Simulation summary

Formula	Symmetry	Theory	Result	observed
MnTe (manganese telluride)	#8	r2SCAN	ρ 5.26 g/cm^3; cohesive energy per atom 3.27 eV per atom	MnTe (P63/mmc): cohesive energy = 585 kJ/mol, or 3.03 eV per atom (heats of formation); MnTe (α, NiAs type, P63/mmc): density = 6.08 g/cm³ (293 K, X-ray unit cell volume)
ordered Cs0.5Li0.5F	#227	PBE	ρ 3.94 g/cm^3; energy above the lowest-energy combination of other phases 101 meV/atom; cohesive energy per atom 3.86 eV per atom	-
NaGeB3	Amm2	r2SCAN	ρ 3.41 g/cm^3; cohesive energy per atom 4.84 eV per atom	-
Li2CoO2 (lithium cobalt oxide)	#71	r2SCAN	ρ 3.51 g/cm^3; energy above the lowest-energy combination of other phases 93 meV/atom; cohesive energy per atom 4.35 eV per atom	-
LiAlGe	F-43m	PBE	ρ 3.20 g/cm^3; energy above the lowest-energy combination of other phases 133 meV/atom; cohesive energy per atom 3.09 eV per atom	-
CsRbPd	F-43m	r2SCAN	ρ 3.84 g/cm^3; cohesive energy per atom 1.75 eV per atom	-
ZnMoCl4 (zinc molybdenum chloride)	#12	r2SCAN+U+rVV10	ρ 3.22 g/cm^3	-
Mg3Ni3MnO8 (magnesium nickel manganese oxide)	#166	r2SCAN+U	ρ 4.92 g/cm^3; energy above the lowest-energy combination of other phases 4 meV/atom	-
μ-Nb6Ni7	-	PBE	ρ 8.86 g/cm^3; energy above the lowest-energy combination of other phases 20 meV/atom; cohesive energy per atom 6.02 eV per atom; density of states at the Fermi energy 1.13 per eV per atom	-
Tl3Ag5Se4 (thallium silver selenide)	#6	PBE	ρ 7.86 g/cm^3; energy above the lowest-energy combination of other phases 28 meV/atom; cohesive energy per atom 2.61 eV per atom	-
LiScSe2 (lithium scandium selenide)	#131	r2SCAN+D4	ρ 4.26 g/cm^3; energy above the lowest-energy combination of other phases 32 meV/atom	-
h-YMnO3	#185	r2SCAN	ρ 5.16 g/cm^3; energy above the lowest-energy combination of other phases -29 meV/atom; cohesive energy per atom 6.21 eV per atom	density = 5.14 g/cm³ (hexagonal, single crystal)
BaCuScS3 (barium copper scandium sulfide)	#63	r2SCAN	ρ 4.43 g/cm^3; energy above the lowest-energy combination of other phases -75 meV/atom; cohesive energy per atom 5.02 eV per atom	-
MgCu4Sn intermetallic	#216	r2SCAN	ρ 7.73 g/cm^3; energy above the lowest-energy combination of other phases -23 meV/atom; cohesive energy per atom 3.54 eV per atom; density of states at the Fermi energy 0.14 per eV per atom	-
KCuZnSe2 (potassium copper zinc selenide)	#119	PBE	ρ 4.68 g/cm^3; energy above the lowest-energy combination of other phases 19 meV/atom; cohesive energy per atom 2.85 eV per atom	-
Pa2Mo3Si4 (protactinium molybdenum silicide)	#14	r2SCAN	ρ 9.38 g/cm^3; energy above the lowest-energy combination of other phases -89 meV/atom; cohesive energy per atom 5.91 eV per atom; density of states at the Fermi energy 0.75 per eV per atom	-
Tl3ReO2(CN)4	P-1	r2SCAN	ρ 5.47 g/cm^3; energy above the lowest-energy combination of other phases 216 meV/atom; cohesive energy per atom 5.08 eV per atom	-
B1 Ba5 Fe11 O23	#143	r2SCAN	ρ 4.77 g/cm^3; energy above the lowest-energy combination of other phases 39 meV/atom; cohesive energy per atom 5.46 eV per atom	-
BaPbMgF6 (barium lead magnesium fluoride)	#107	r2SCAN	ρ 6.23 g/cm^3; energy above the lowest-energy combination of other phases -9 meV/atom; cohesive energy per atom 4.86 eV per atom	-
SrPtAs	P63/mmc	r2SCAN+rVV10	ρ 8.49 g/cm^3; energy above the lowest-energy combination of other phases 18 meV/atom; cohesive energy per atom 4.84 eV per atom; density of states at the Fermi energy 0.64 per eV per atom	-
Li2CuSb	F-43m	r2SCAN	ρ 5.30 g/cm^3; cohesive energy per atom 2.87 eV per atom	-
Li5Sr2Ga12 intermetallic	#166	r2SCAN	ρ 5.07 g/cm^3; energy above the lowest-energy combination of other phases 85 meV/atom; cohesive energy per atom 2.74 eV per atom; density of states at the Fermi energy 0.33 per eV per atom	-
NaCdPb intermetallic	#189	r2SCAN	ρ 7.25 g/cm^3; energy above the lowest-energy combination of other phases 14 meV/atom; cohesive energy per atom 1.83 eV per atom; density of states at the Fermi energy 0.23 per eV per atom	-
LiScAuSi2 (lithium scandium gold silicide)	#119	r2SCAN	ρ 6.29 g/cm^3; energy above the lowest-energy combination of other phases 12 meV/atom; cohesive energy per atom 4.27 eV per atom; density of states at the Fermi energy 0.21 per eV per atom	-